Calculated properties

barium nickel germanide (BaNiGe) (space group P2₁3, No. 198) was studied in r²SCAN, where its energy of formation equals -0.5 eV/atom.

Within r²SCAN, Sc₂AsS (space group R3̄m, No. 166) is found to have a colour CIELAB (L*) of 60, a colour CIELAB (a*) of -3, a colour CIELAB (b*) of -4 and a colour CIELAB (C*) of 5.

Mn₃Fe₂ intermetallic (space group R3̄m, No. 166) was studied in r²SCAN, where its log moment slope with log volume equals 0.68 and its hydrostatic bulk modulus equals 92.8 GPa.

barium iron oxide (Ba₂Fe₂O₅) (space group P4/mmm, No. 123) was studied in r²SCAN+U, where its volume equals 14 Å³/atom.

Rb2YUS4 (space group P2/m) was studied in r²SCAN+rVV10, where its calculated band gap equals 0.0 eV.

Within r²SCAN, calcium silver germanide (CaAg₂Ge) (space group P4/nmm, No. 129) is found to have an energy of formation of -0.3 eV/atom.

Within r²SCAN, the Mössbauer hyperfine parameters of 119Sn in Y₃Pd₄Sn₄ intermetallic (space group Immm, No. 71) is found to have a mean isomer shift against CaSnO3 or SnO2 of 1.74 mm/s.

rubidium zinc indium bromide (RbZnInBr₄) (space group P2₁/m, No. 11) was studied in HSE06, where its calculated band gap equals 4.0 eV.

Within r²SCAN, Ba₂Sr₅Ca₆ intermetallic (space group Pbam, No. 55) is found to have an energy of formation of 0.1 eV/atom.

KAgTcCl6 (space group P-31c) was studied in r²SCAN+rVV10, where its largest spin moment within a sphere equals 2.04 μB.

Within r²SCAN shifted to the HSE06 gap, Ca₂BaGe₃O₉ (space group P1̄, No. 2) is found to have a refractive index at long wavelengths of 1.75, an electronic permittivity of 3.07, a refractive index at 589 nm of 1.77, a birefringence at long wavelengths of 0.022, a birefringence at 589 nm of 0.023 and a Abbe number of 49.

Within HSE06, CrH16C8O2Br2 (space group P-1) is found to have a calculated band gap of 3.5 eV.

PmSeO₃Cl (space group Pnma, No. 62) was studied in r²SCAN, where its nearest neighbours (Se–O) equals 1.67 Å, its nearest neighbours (Pm–O) equals 2.29 Å and its nearest neighbours (Pm–Cl) equals 2.81 Å.

SrNiCuGa intermetallic (space group R3m, No. 160) was studied in r²SCAN (remark: metallic, and in good metals electrons carry most of the heat), where its electronic thermal conductivity by Wiedemann Franz at 300 K equals 64 W/(m K), its bulk over shear modulus equals 2.24, its longitudinal sound speed equals 4.29 km/s, its transverse sound speed equals 2.27 km/s, its mean sound speed equals 2.54 km/s, its Debye temperature equals 278 K and its minimum lattice thermal conductivity equals 0.67 W/(m K).

Within r²SCAN, lanthanum oxide (LaO₂) (space group P1̄, No. 2) is found to have an other spins edge below the valence band top of 0.16 eV and an other spins edge above the conduction band bottom of 3.50 eV.

Within r²SCAN, PdY₄PS₂ (space group P2/m, No. 10) is found to have a mean Bader basin volume (Y) of 15.4 Å³, a mean Bader basin volume (Pd) of 31.4 Å³, a mean Bader basin volume (P) of 30.4 Å³ and a mean Bader basin volume (S) of 27.9 Å³.

rubidium uranium tantalum sulfide (Rb₂UTaS₆) (space group R3̄m, No. 166) was studied in r²SCAN+rVV10, where its mean Bader basin volume (Rb) equals 27.6 Å³, its mean Bader basin volume (U) equals 18.1 Å³, its mean Bader basin volume (Ta) equals 11.8 Å³ and its mean Bader basin volume (S) equals 30.4 Å³.

Within r²SCAN+rVV10, barium uranium magnesium arsenide (Ba₂UMg₂As₄) (space group C2/m, No. 12) is found to have a mean Bader basin volume (Ba) of 28.5 Å³, a mean Bader basin volume (U) of 22.4 Å³, a mean Bader basin volume (Mg) of 6.5 Å³ and a mean Bader basin volume (As) of 38.7 Å³.

Within r²SCAN, lanthanum indium silicide (La₄InSi) (space group P2₁/m, No. 11) is found to have an energy of formation of -0.5 eV/atom.

Y2PtCuAl4 (space group Amm2) was studied in r²SCAN, where its colour CIELAB (L*) equals 79, its colour CIELAB (a*) equals 0.00, its colour CIELAB (b*) equals 2 and its colour CIELAB (C*) equals 2.

Within r²SCAN with spin–orbit coupling, HfOS (space group P2₁3, No. 198) is found to have a valence split off energy of 0.20 eV, a valence spin splitting of 1 meV and a conduction spin splitting of 74 meV.

titanium tin sulfide (TiSnS₃) (space group P2₁/m, No. 11) was studied in r²SCAN+rVV10, where its energy of formation equals -1.0 eV/atom.

SrIrZn intermetallic (space group Imma, No. 74) was studied in r²SCAN, where its field gradient Vzz (Sr) equals -2.46 ×10²¹ V/m², its field gradient's asymmetry (Sr) equals 0.53, its quadrupole coupling size (Sr) equals 18.2 MHz, its highest NQR line (Sr) equals 2.96 MHz, its field gradient Vzz (Zn) equals 8.71 ×10²¹ V/m² and its field gradient's asymmetry (Zn) equals 0.94.

Within r²SCAN+U, VCaSb₂O₈ (space group Cmmm, No. 65) is found to have an electron density of states mass of 0.59 m_e, an effective density of conduction states at 300 K of 1.1e+19 per cm³, a distance to the next conduction band of its spin of 0.58 eV, a hole mass of 13 m_e, a hole density of states mass of 13 m_e and an effective density of valence states at 300 K of 1.2e+21 per cm³.

Within r²SCAN+rVV10, EuCaPBr (space group R3m, No. 160) is found to have a quadrupole coupling size (Eu) of 133 MHz, a highest NQR line (Eu) of 39.9 MHz, a field gradient Vzz (P) of 1.44 ×10²¹ V/m², a field gradient's asymmetry (P) of 0.00, a field gradient Vzz (Br) of -1.95 ×10²¹ V/m² and a field gradient's asymmetry (Br) of 0.00.

ZnSrPH (space group P4/nmm, No. 129) was studied in r²SCAN, where its mean Bader basin volume (Sr) equals 18.6 Å³, its mean Bader basin volume (Zn) equals 13.3 Å³, its mean Bader basin volume (P) equals 27.7 Å³ and its mean Bader basin volume (H) equals 11.9 Å³.

Within r²SCAN, lanthanum zinc silicide (La₄ZnSi₃) (space group Pmm2, No. 25) is found to have a plasma frequency of 1.99 eV, a rms Fermi velocity of 2.85 ×10⁵ m/s, a resistivity times mean free path of 40.3 ×10⁻¹⁶ Ω m², a lowest plasma frequency of 0.46 eV, a highest plasma frequency of 3.13 eV and a resistivity times mean free path along best axis of 17.8 ×10⁻¹⁶ Ω m².

LaRhPt2 (space group R-3m) was studied in r²SCAN, where its mean Bader basin volume (La) equals 19.7 Å³, its mean Bader basin volume (Rh) equals 16.8 Å³ and its mean Bader basin volume (Pt) equals 19.5 Å³.

Ca6Si2ON (space group Fm-3m) was studied in r²SCAN, where its mean Bader basin volume (Ca) equals 14.2 Å³, its mean Bader basin volume (Si) equals 46.7 Å³, its mean Bader basin volume (O) equals 15.8 Å³ and its mean Bader basin volume (N) equals 18.1 Å³.

AlCr4Te8 (space group F-43m) was studied in r²SCAN+rVV10, where its site moments (Cr) equals 3.10 μB.

Within r²SCAN, TiNi7 (space group P-6m2) is found to have a magnetisation of 0.32 T and a spin polarisation at Fermi level of -76 %.

Mn6Rh5Pd (space group Cmmm) was studied in r²SCAN, where its net moment equals 0.0 μB/atom.